Calculated properties

crystal  space group  system  functional  result
CaCrOF$_4$  #43  -  PBE+U  unit-cell edge length a 9.892 Å; b 25.22 Å; lattice parameter c 6.653 Å
Pb2MnWO6  C2/m  -  WC  magnetic moment 0.50 μB per atom
Cr$_2$SSe$_2$  #166  -  r²SCAN+rVV10  largest local spin magnetic moment μ$_{spin}$ 3.146 μB
Ir3B2  Imma  -1.5% uniaxial strain along [001]  PBEsol  near-Fermi-level density of states (DOS, window half-width ≈ 0.2 eV) 0.364 states/eV per atom; strain energy 3.910 meV atom⁻¹; tension-positive uniaxial stress -6.958 GPa